Computed values

formula & symmetry & case & method & remark & result \\
\hline
trigonal GeSb2Te4 & - & neutral Te_Ge, supercell size: 28 atoms, reference: pure elements & optB88-vdW & - & E_f 0.29 eV \\
CaMnF4 & I4/mcm & - & GGA-PBE & - & maximum atom-resolved spin moment 4.151 Bohr magnetons \\
ScMnAu4 & C2/m & - & GGA-PBE & - & a-axis length 9.420 Å; b 3.588 Å; lattice parameter c 6.779 Å; density ρ 13.79 g/cc; mean distance to the closest neighbouring atom 2.822 Å; lattice angle β of the conventional cell 111.0 degrees \\
Au3CuSn4 & C2/m & - & PET-MAD-S 1.6 (machine-learned potential) & - & E_f -0.09 eV/atom \\
SiGe3 & P-4m2 & - & GFN1-xTB (tight binding) & - & G_H 36.82 GPa; Hill-averaged Young's modulus 94.54 GPa; enthalpy of mixing ΔH_mix with respect to pure Fd-3m germanium and Fd-3m silicon -35.36 meV per atom; Poisson's ratio (Voigt–Reuss–Hill average) 0.284; aggregate compressional wave velocity V_P 5.323 km s⁻¹; v_t (polycrystal) 2.924 km s⁻¹ \\
Zr2CN(110) slab & P4/mmm & 4.7 Å slab & PET-OMAD-S (machine-learned potential) & - & surface energy γ 1.59 J/m² \\
CaZnCu4 & Cmmm & - & vdW-DF-cx & doubtful & excess enthalpy over a mechanical mixture of P6/mmm CaZn5 and P6/mmm CaCu5 -20.33 meV per atom \\
SrMgF4 & Cmc21 & Na_Mg, site fraction 1/4 & HSE & - & computed widest DOS gap near the Fermi level E_F 8.230 eV; computed energy gap between occupied and unoccupied states 0.115 eV; total spin magnetic moment of the cell 1 Bohr magnetons; maximum atom-resolved spin moment 0.266 Bohr magnetons \\
ordered Mg0.5Zn0.5O & - & (001) film, t ≈ 11 Å, outermost Zn atoms replaced with Hg & MS2 & - & work function φ 3.51 eV \\
ordered NbW0.5Mo0.5 & P2/m & - & LDA & - & density of states within about 0.4 eV of the Fermi energy 0.686 states/eV per atom \\
Hg2ZnTe2S & Cm & - & HSE & doubtful: it includes the strain energy of another functional's geometry & excess enthalpy over a mechanical mixture of Imm2 Hg2ZnTe3 and Imm2 Hg2ZnS3 22.55 meV per atom \\
ordered Ge0.5Sn2Si0.5N4 & Pm & - & PET-OMat-S (machine-learned potential) & - & E_f 0.02 eV/atom \\
Hf2S(10-10) slab & P63/mmc & 11.6 Å slab & LDA & - & density of states within about 0.2 eV of the Fermi energy 0.733 states/eV per atom \\
ordered CdAl1.5Ga0.5Se4 & C2 & - & r²SCAN & - & average distance from Ga to its 4 nearest neighbors 2.422 Å; average distance from Al to its 4 nearest neighbors 2.399 Å \\
ordered MgGa1.5Al0.5O4 & Imm2 & neutral V_Mg, supercell size: 28 atoms, reference: pure elements & PET-OMat-S (machine-learned potential) & - & E_f 8.43 eV \\
V12FeCoNi2 & Fm-3 & - & PET-OMat-S (machine-learned potential) & - & bulk elastic modulus 190 GPa \\